Simulation summary

In4GaPb5 (P4/mmm); PBEsol; magnetic moment per atom: 0.00 μB/atom
ZnAl2SnP4 (I-4); HSE06+D3; E_f: -0.46 eV per atom